Bi4Ga5Rh3O18 in P2, no. 3
functional: r2SCAN meta-GGA
shear modulus: 49 GPa
Young's modulus: 127 GPa

Mg63Zn8GeN48 in P3, no. 143
functional: HSE06 hybrid DFT
calculated band gap with spin-orbit coupling: 0.92 eV

(107)-oriented Ca2Cu6P5 surface in I4/mmm, no. 139
functional: r2SCAN meta-GGA
surface energy: 0.63 J/m2

LiInF4 in Pbcn, no. 60
functional: r2SCAN+rVV10
magnetic moment: 0.00 μB/atom

RePt2 in P63/mmc, (0001) surface
functional: r2SCAN meta-GGA
work function: 5.14 eV

Li11Ti24N36 in Pmmm, no. 47
functional: r2SCAN meta-GGA
bulk modulus: 215 GPa

cesium orthotitanate (Cs4TiO4) in P2_1/c, no. 14
functional: r2SCAN meta-GGA
density: 4.79 g/cm³
energy above competing phases: -33 meV/atom
cohesive energy: 4.30 eV/atom

Nb5As2Se2 in C2/m
functional: r2SCAN meta-GGA
volume: 18.9 Å³/atom